Calculated properties

α-quartz SiO2(0001) with 9.7 F per nm², etch step (*O)SiF3 + Cl(g) → *O• + SiClF3(g) (Cl• breaking the last Si-O back bond, from the Si side; once the site has reacted with 1 HF), 1.44 nm² cell by transition-state theory on HSE06-D3(BJ)//r²SCAN+rVV10 with a ωB97M-V cluster correction (remark: r2SCAN+rVV10 missed its lab check on barriers; semilocal DFT tends to lower or remove radicals' barriers; without the halogen atom's spin-orbit coupling) → log10 of the rate of crossing the barrier in s⁻¹ (from the gas at 1 Torr, per free site, 25 °C) -22.6, log10 of the rate of crossing the barrier in s⁻¹ (from the gas at 1 Torr, per free site, 250 °C) -11.2, log10 of the rate of crossing the barrier in s⁻¹ (from the gas at 1 Torr, per free site, 600 °C) -5.0
monoclinic HfO2 (P21/c), In on Hf's site next to interstitial Li, charge -1, spin 1/2, about C1 symmetry, nucleus: Hf with 7 O at 2.04 to 2.24 Å, 3.6 Å from the atom with the most spin by HSE06 (remark: hardly checked against measurements for such a metal; this charge is never the stable one; the orbital term is left out, and may be large; the isotropic part lacks core polarization) → principal ¹⁷⁷Hf hyperfine value (smallest in size) 9.21 MHz, principal ¹⁷⁷Hf hyperfine value (middle in size) 10.1 MHz, principal ¹⁷⁷Hf hyperfine value (largest in size) 10.3 MHz
(100)-oriented LiF surface, ligand transfer F* + TiBr4 → Br* + TiFBr3, which hands Br to a top Li atom (originally bonded to 5 F), cell area 1.18 nm² by r²SCAN+rVV10 → zero-point correction to the adsorption energy before reaction 0 eV, zero-point correction to the reaction energy (from the separated reactants to the separated products) 0.00 eV
amorphous-phase In2O3, O atom (bonded to 3 In; 3.15 Å from the defect) at interstitial H (charge -1; as H on metal; nearest metals In at 1.9 Å, In at 2.8 Å, In at 2.8 Å, In at 3.1 Å and In at 3.5 Å) by r²SCAN (remark: such values missed their lab check; a learned potential made the glass; usually not the lowest form at this charge; the sign means little, as η is near 1) → quadrupole coupling C_Q of ¹⁷O 3.60 MHz, field-gradient asymmetry η 0.98
bare molybdenum (110) substrate, band of the Al-C stretch of CH3 bonded to Al (one mode per cell) at the reacting site after the step AlMe3 → AlMe2* + Me*, simulation cell of 1.1 nm² by r²SCAN+rVV10 (remark: not checked against measurements; the product may have lower forms) → infrared intensity (per cell, field normal to the surface) 13 km/mol
GaN(0001), with three Cl for every four top Ga atoms, ligand transfer Cl* + Hhfac → hfac* + HCl, which hands hfac to a top Ga atom (originally bonded to 3 N and 2 Cl), 1.05 nm² cell by RPBE//r²SCAN+rVV10 (remark: r2SCAN+rVV10 missed its lab check on barriers; a higher saddle may lie on the way; a lower path may exist; other bonds change too; the polar slab has an unscreened field) → reverse barrier (from the adsorbed products) 0.35 eV
SiH(SiH3)2–Cl + HF reaction in water (Si–Cl cleavage, cluster model of Si following a halogen etch), 3 extra explicit H2O, [etchant] = 1 M, associative pathway by ωB97M-V/SMD//B3LYP-D4 (remark: this method missed its lab check) → electronic energy of the second transition state relative to the separated reactants (H transfer) -52.7 kJ/mol
heavily tellurium-doped BAs (F-43m, 1.1×10²¹ dopant atoms/cm³ on 3.12% of the arsenic sites), periodic neutral impurities, r2SCAN lattice of the undoped host, spin-orbit coupling neglected by r²SCAN (remark: not checked against measurements) → Fermi level above the conduction band edge 0.294 eV
amorphous phase of In-Ga-Zn-O with 2:1:3 cation stoichiometry, O atom (bonded to 2 Ga and 1 Zn; 2.65 Å from the defect) at interstitial H (charge +1; as a hydroxyl; nearest metals Ga at 2.4 Å, In at 2.5 Å, Zn at 2.6 Å, Zn at 2.7 Å and In at 3.2 Å) by r²SCAN (remark: such values missed their lab check; a learned potential made the glass; includes a lasting rearrangement of the glass) → quadrupole coupling C_Q of ¹⁷O 3.90 MHz, field-gradient asymmetry η 0.77
monoclinic zirconium dioxide, complex formed by a native oxygen interstitial and tantalum substituting for zirconium, charge 0, spin 1/2, about C1 symmetry, nucleus: Zr with 8 O at 2.05 to 2.39 Å, 2.19 Å from the atom with the most spin by DD-PBE0 on HSE06 geometries (remark: this charge is never the stable one) → quadrupole coupling eQVzz/h of ⁹¹Zr 21.4 MHz, net spin on the atom (in its Voronoi cell) -0.014 electrons
shorted metal-ferroelectric-metal structure of Pca2_1 Hf0.5Zr0.5O2(001) with Ti-terminated TiN(111) as top and bottom electrodes, 8 cation planes thick, ordered alloy, rock-salt TiN strained to fit the film, abrupt single-domain model, polarization counted from cubic fluorite, with Ti in place of all the outermost cations at its top interface, polarized away from the top interface by TASK on r²SCAN+rVV10 geometries (remark: not checked against measurements; the film became distorted at an interface; the reference film became distorted at an interface) → shift of the top interface's electron barrier from the stoichiometric interface's 0.41 eV
distorted, bare (100) slab of cubic TaN, surface N atom (bonded to 4 Ta, and to Si of the adsorbate; 0.3 Å above the adsorbate-free surface's top heavy atom) beside reacted SiH3Cl (split into SiH2 (on N and Ta), H (on Ta) and Cl (on Ta)), 0.65 nm⁻² coverage by RPBE ΔSCF on r²SCAN+rVV10 geometries (remark: its lab check passed, but had no case like this; the thin slab distorts; the surface is metastable, as it has a lower form; the slab is probably too thin, so it may be 0.4 eV off; other products may be lower) → core-level N 1s binding energy (from the Fermi level, calibrated to one measured line) 397.86 eV, core-level N 1s binding-energy shift (relative to the substrate's own line) -0.59 eV
diffusion of the pair of substitutional Ni and a vacancy on Al sites in bulk θ-CuAl2 by RPBE (remark: not checked against measurements) → migration barrier 0.79 eV
rutile tin dioxide, platinum substituting for tin, charge +1, spin 1/2, about D2h symmetry, nucleus: Pt with 6 O at 1.94 to 2.00 Å, part of the defect and with the most spin by r²SCAN on HSE06 geometries → net spin on the atom (in its Voronoi cell) 0.400 electrons
O_i in amorphous Ga2O3, charge -2, as an oxide ion, with O bonded to Ga at 1.88 Å, Ga at 1.89 Å, Ga at 2.01 Å by r²SCAN (remark: a learned potential made the glass) → highest harmonic wavenumber of the defect's atoms, with the host held 592 cm-1, Bader charge of that O -1.34 e
carbon (No. 227), interstitial Na at the Lomer edge dislocation, Burgers vector 1/2⟨110⟩, line along ⟨110⟩, glide plane (001), core structure: 5/7 ring, one defect per 10.1 Å of line by HSE06 on r²SCAN geometries (remark: the same calculation in r2SCAN missed its lab check in Si; the crystal between the cell's cores is strongly sheared) → binding energy to the dislocation (positive if they attract, Fermi level at mid-gap, charge 0 at the core and +1 in the bulk) 9.96 eV, binding energy to the dislocation (positive if they attract, charge +1) 9.31 eV, binding energy to the dislocation (positive if they attract, charge 0) 11.16 eV, binding energy to the dislocation (positive if they attract, charge -1) 12.55 eV